## Rb₂Se₄SrZn₂ [C2/m]
r²SCAN results
r2SCAN gap without the coupling: 2.18 eV

## CdF₄LiNa [Imma]
r²SCAN results
r2SCAN gap without the coupling: 4.85 eV

## Br₆SnTl₂Zn [R-3]
r²SCAN results
r2SCAN gap without the coupling: 1.90 eV

## FrLiPo [P4/nmm]
r²SCAN results
r2SCAN gap without the coupling: 1.77 eV